Q: What does GFN1-xTB (tight binding) give for orthorhombic InGa3P3As (Amm2, no. 38)?
A: The formation energy referenced to the Amm2 phases of In4P3As and Ga4P3As is -97.19 meV per atom.